Calculated properties

Task: estimate the r2SCAN + T-matrix and Boltzmann transport result for gold substituting for carbon (AuC) in 4H-silicon carbide (4H, hex. C site, net charge +3, excl. free-carrier scattering, orientation avg.) (remark: this method missed its lab check on dopants that give free carriers; the defect's scattering is probably a little low).
Answer: threshold defect concentration (lowering the lattice thermal conductivity at 300 K by 10%) 1.5e+18 cm⁻³ and threshold defect concentration (lowering the lattice thermal conductivity at 300 K by 50%) 3.5e+19 cm⁻³

Q: What does PBEsol (partly with r2SCAN force constants) + T-matrix and Boltzmann transport give for a phosphorus interstitial (P_i) in wurtzite aluminum nitride (q = -1, without phonon-carrier scattering, orientational average) (remark: the same calculation in r2SCAN missed its lab check on dopants that give free carriers; the defect's scattering is probably a little low)?
A: The threshold defect concentration (lowering the lattice thermal conductivity at 300 K by 10%) is 1.5e+18 cm⁻³ and the threshold defect concentration (lowering the lattice thermal conductivity at 300 K by 50%) is 2.4e+19 cm⁻³.